DFT results

With HSE06 hybrid DFT, we obtain for Pb3SnSe3Te (R3m, no. 160) (-3% (0001) biaxial strain) (remark: doubtful: so small a gap may close between the k-points) a calculated band gap of 0.08 eV.
Calculations on ordered Hg0.5Zn0.5S (Pna21, no. 33) (+2% (001) biaxial strain) with r2SCAN meta-GGA yield a calculated band gap of 1.07 eV.
With DD-PBE0, we obtain for H5NBr2 (Imm2, no. 44) (at the lattice parameters of H5NCl2) a calculated band gap of 7.41 eV.
Calculations on AlPS3Se (P1, no. 1) with r²SCAN+rVV10 yield a calculated band gap of 2.20 eV.